{"formula": "VRh3", "sg": "P63/mmc", "case": "(0001) surface, 8.5 Å film", "xc": "HSE06", "remark": "doubtful: it includes the strain energy of another functional's geometry", "surface energy [J/m²]": 2.58}
{"formula": "InGa5Al2P8", "sg": "Pm", "case": "neutral In-on-Ga antisite (site 4 of 5), 32-atom cell, from the pure elements", "xc": "PET-OMAD-S (machine-learned potential)", "formation energy [eV]": 0.58}
{"formula": "LiScTiRuO6", "sg": "P21", "xc": "vdW-DF", "density of states within about 0.4 eV of the Fermi level [states/eV per atom]": 0.329, "spin polarisation near the Fermi level [%]": -68.14, "largest spin moment on one atom [μB]": 1.340}
{"formula": "HfZrRu2Co8", "sg": "P-4m2", "xc": "PBEsol", "density of states within about 0.4 eV of the Fermi level [states/eV per atom]": 1.292, "spin polarisation near the Fermi level [%]": -46.12, "largest spin moment on one atom [μB]": 1.438, "energy of mixing from ZrRuCo4 and HfRuCo4 in the F-43m structure [meV/atom]": -0.065}
{"formula": "Al1 Pd3", "sg": "No. 140", "xc": "PET-OMat-S (machine-learned potential)", "remark": "without LO-TO splitting", "highest zone-center phonon frequency [cm⁻¹]": 300}
{"formula": "vacancy-ordered double perovskite potassium hexachlorotitanate", "sg": "No. 225", "case": "substitutional Ba impurity at the K site, 1 in every 8 substituted", "xc": "LDA", "calculated widest gap near the Fermi level [eV]": 2.060, "calculated gap between filled and empty levels [eV]": 0.000}
{"formula": "Ag3 Al3 Cu2", "sg": "No. 160", "case": "substitutional Hg impurity at the Al site (next to 9 Al and 3 Cu), 1 in every 12 substituted", "xc": "r2SCAN", "substitution energy [eV]": 0.94}
{"formula": "Rh3Pt", "sg": "P4/mmm", "case": "(110) surface, 5.7 Å film", "xc": "PET-OMat-S (machine-learned potential)", "surface energy [J/m²]": 2.33}
{"formula": "TiTaWAl", "sg": "F-43m", "case": "Zr substituting for Ti, 1 in 8", "xc": "r2SCAN+SOC", "density of states within about 0.4 eV of the Fermi level [states/eV per atom]": 0.545}
{"formula": "Fe1 Ge1 Mn1", "sg": "No. 157", "case": "substitutional Al impurity at the Ge site (next to 6 Fe and 3 Mn), 1 in every 9 substituted", "xc": "PBEsol", "density of states within about 0.4 eV of the Fermi level [states/eV per atom]": 0.859, "spin polarisation near the Fermi level [%]": -9.14, "net spin moment of the cell [μB]": 40.81, "largest spin moment on one atom [μB]": 2.924}
{"formula": "Bi1 Ge2 Sb3 Te8", "sg": "No. 6", "xc": "r2SCAN+rVV10", "formation energy [eV per atom]": -0.13}
{"formula": "ordered CaRh2In0.5Ga1.5", "sg": "No. 115", "case": "neutral Rh-on-Ga antisite defect (5-fold site), 30-atom supercell, referenced to the pure elements", "xc": "HSE06", "remark": "doubtful: it includes the strain energy of another functional's geometry", "formation energy [eV]": 2.75}
{"formula": "In3 Se1", "sg": "No. 166", "xc": "SevenNet-l3i5 (machine-learned potential)", "remark": "doubtful: it relaxed to a cell whose proportions differ from the given one's by over 8%", "volume [Å³ per atom]": 27.9}
{"formula": "Ca1 Cu1 Ge2 Pt1(100) surface", "sg": "No. 119", "case": "8.4 Å thin film", "xc": "PBEsol", "work function [eV]": 4.03}
{"formula": "AlB2-type vanadium diboride", "sg": "No. 191", "case": "substitutional Cr impurity at the vanadium site, 1 in every 8 substituted", "xc": "SCAN", "density of states within about 0.4 eV of the Fermi level [states/eV per atom]": 0.371}
{"formula": "Cl6 Cs2 Hg1 Pd1(100) surface", "sg": "No. 139", "case": "11.1 Å thin film", "xc": "HSE03", "ionization potential [eV]": 6.90}
{"formula": "Ta6Nb", "sg": "R-3", "case": "(11-20) surface, 12.3 Å film", "xc": "HSE06", "calculated band gap [eV]": 0.00}
{"formula": "Mo1 Pd7", "sg": "No. 69", "case": "substitutional Zn impurity at the Pd site (next to 2 Mo and 10 Pd), 1 in every 28 substituted", "xc": "r2SCAN", "lattice constant a [Å]": 5.517, "lattice constant b [Å]": 5.518, "lattice constant c [Å]": 15.62, "mean distance from the doped site to its 12 nearest neighbours [Å]": 2.745, "change in volume per atom [%]": -0.230}
{"formula": "scandium vanadate", "sg": "No. 63", "case": "substitutional Sn impurity at the vanadium site, 1 in every 6 substituted", "xc": "PBEsol", "net spin moment of the cell [μB]": 1, "largest spin moment on one atom [μB]": 0.300}
{"formula": "Au1 Cu2 Sn4(0001) surface", "sg": "No. 166", "case": "8.9 Å thin film", "xc": "r2SCAN", "calculated band gap [eV]": 0.00}
{"formula": "In1 O1 Y3", "sg": "No. 221", "case": "substitutional Sn impurity at the In site, 1 in every 8 substituted", "xc": "SevenNet-0 (machine-learned potential)", "substitution energy [eV]": -0.52}
{"formula": "Sr2NiO3Cl", "case": "(100) film, about 8 Å thick, with Co for the outermost Ni", "xc": "r2SCAN", "net magnetic moment [μB per atom]": 0.39}
{"formula": "Ag1 Ge2 Sr2", "sg": "No. 12", "case": "neutral interstitial C, 30-atom supercell, referenced to the pure elements", "xc": "WC", "remark": "doubtful: it includes the strain energy of another functional's geometry", "formation energy [eV]": 2.12}
{"formula": "C2 S1 Si1 Ti4", "sg": "No. 187", "case": "substitutional B impurity at the C site, 1 in every 8 substituted", "xc": "PBEsol", "density of states within about 0.4 eV of the Fermi level [states/eV per atom]": 0.334}
{"formula": "Ba1 Pd8 Pt4", "sg": "No. 12", "case": "neutral Pt self-interstitial, supercell of 26 atoms", "xc": "r2SCAN", "density of states within about 0.4 eV of the Fermi level [states/eV per atom]": 1.064}
{"formula": "Sc1 W1(001) surface", "sg": "No. 129", "case": "7.5 Å thin film", "xc": "r2SCAN+SOC", "surface energy [J/m²]": 0.81}
{"formula": "In1 Pu2 Rh2", "sg": "No. 127", "xc": "MACE-MPA-0 (machine-learned potential)", "volume [Å³ per atom]": 21.3}
{"formula": "Al1 B2 Fe2", "sg": "No. 127", "case": "substitutional Pb impurity at the Al site, 1 in every 6 substituted", "xc": "PBEsol+DMFT", "largest lasting moment of a d shell in the paramagnet [μB]": 0.801, "largest instantaneous moment of a d shell [μB]": 1.810}
{"formula": "Ba3 Fe2 O8", "sg": "No. 166", "xc": "PBEsol", "calculated band gap [eV]": 0.00}
{"formula": "Ge1 Hf2", "sg": "No. 140", "case": "substitutional Au impurity at the Hf site, 1 in every 16 substituted", "xc": "LDA", "remark": "doubtful: it includes the strain energy of another functional's geometry", "substitution energy [eV]": 1.83}
{"formula": "BeAg2SnS4", "sg": "I-4", "case": "(100) surface, 14.1 Å film", "xc": "PBEsol", "ionization potential [eV]": 5.33}
{"formula": "Cl3 Cu3 H6 O6 Y1", "sg": "No. 164", "case": "substitutional F impurity at the Cl site (14-fold site), 1 in every 6 substituted", "xc": "HSE06", "remark": "not the ground state", "calculated gap between filled and empty levels [eV]": 3.718, "net spin moment of the cell [μB]": 6, "largest spin moment on one atom [μB]": 0.780}